DFT-r2SCAN predicts that the (11-20) surface of ScZrPSe (R3m) (5.5 Å film) has a density of states within about 0.2 eV of the Fermi level of 0.553 states/eV per atom.
DFT-PBEsol predicts that the (001) surface of FeTi2O5 (Cmcm) (5.0 Å film) has a largest spin moment on one atom of 3.368 μB.